Q: What does RPBE at r2SCAN's lattice give for the N(O)-F(O) complex in Si2N2O in Cmc21, No. 36 (charge 0, Cs symmetry, local vibrational mode: the highest of 2, an asymmetric Si-N-Si stretch) (remark: its lab check passed, but had no case like this)?
A: The harmonic wavenumber is 1275 cm-1.

Q: What does hybrid DFT (HSE06) give for oxygen interstitial near the heterointerface of an amorphous Al2O3 film on amorphous InGa3Zn2O8 (2.9 Å into the amorphous Al2O3 from interface 2, bonded to 2 O at charge +2, bonded to 3 Al at charge -2) (remark: one site in one model; this method missed its lab check)?
A: The isotropic O-17 hyperfine coupling of the atom with the most spin (charge state -1) is -46.4 MHz.

Q: What does hybrid DFT (HSE06) give for N_O in amorphous In-Ga-Zn-O (In:Ga:Zn = 4:1:1) (mean over 3 sites with 4 In around the replaced O) (remark: a learned potential made the glass; not checked against measurements, and a related check on crystals missed)?
A: The transition level above valence band (+1/-1) is 1.62 eV.

Q: What does r2SCAN+rVV10 give for OH adsorbed on hydroxylated monoclinic HfO2(001), with 7.6 bridging OH per nm² (coverage 0.95 per nm², intact) (remark: not checked against measurements)?
A: The adsorption energy (negative if bound) is -1.53 eV.